Calculated properties

| Crystal | Case | Functional | Remark | Result |
|---|---|---|---|---|
| Rh(C2H4)2 adsorbate on the Al/Rh-terminated RhAl(110) facet | - | r²SCAN+rVV10//rev-vdW-DF2 | the same calculation in rev-vdW-DF2 missed its lab check | formation energy E_f with respect to solid rhodium and gaseous CH4 and H2 3.44 eV |
| C2 adsorbed on Ru(10-15) precovered with 14.8 O per nm² | 1.35 nm² cell | r²SCAN+rVV10//rev-vdW-DF2 | the same calculation in rev-vdW-DF2 missed its lab check on clean surfaces; the layer rearranges into a higher form than its reference, and a lower one may exist; the search may have missed a lower arrangement of the layer | formation energy with CH4(g) and H2(g) as reference states 5.01 eV; shift in adsorption energy vs. the clean surface (positive if weaker) 2.92 eV |
| CNH2 adsorbed on Al/Ni-terminated NiAl(110) | - | rev-vdW-DF2 | this method missed its lab check | energy of formation from CH4(g), NH3(g) and H2(g) 1.87 eV |
| one added water molecule (whole or as two hydroxyls) in amorphous Ga2O3 | at a site beside a void where it rests at charge 0 as two hydroxyls, with O bonded to Ga at 1.90 Å, Ga at 1.92 Å, and O bonded to Ga at 1.87 Å, Ga at 2.25 Å, Fermi level at the conduction band minimum, against water vapour | HSE06 (relaxed in HSE06) | a learned potential made the glass; not checked against measurements, and a related check on crystals missed; without dispersion; one site in one model | formation energy at charge 0 -1.09 eV |
| SiOC(CH3)(CHC(CH3)(O)) adsorbed on Cu(111) | - | r²SCAN+rVV10//rev-vdW-DF2 | the same calculation in rev-vdW-DF2 missed its lab check; some starts fell apart, so it may be short-lived | E_form using CH4, H2O, SiH4 and H2 gases as references 5.22 eV |
| an O vacancy near the interface of amorphous ZrO2 on amorphous Al2O3 | 1.8 Å into the amorphous ZrO2 from interface 1, at a site bonded to 4 Zr, Fermi level at the VBM of amorphous ZrO2, against O2 molecules | r²SCAN | one site in one model; not checked against measurements | formation energy of the defect with charge q = +1 2.03 eV; formation energy of the defect with charge q = 0 5.82 eV |
| a-InGaZnO (In:Ga:Zn = 2:1:1) with one O atom replaced by N | on a threefold O site with Ga (1.83, 1.84 Å) and Zn (2.03 Å) neighbors in the defect-free host, Fermi energy at the conduction band edge, with respect to ½N2 and ½O2 | HISS | a learned potential made the glass; not checked against measurements, and a related check on crystals missed; one site in one model | formation energy at charge +1 6.17 eV; formation energy at charge -1 3.72 eV |
| vacant O site in amorphous Ga–Zn oxide (Ga:Zn = 1:2) | averaged over 9 sites whose O site has 1 Ga and 3 Zn neighbours, Fermi energy at the CBM, μ taken from ½O2 | HSE06 | a learned potential made the glass; not checked against measurements | formation energy at charge +2 4.33 eV; formation energy at charge 0 3.64 eV |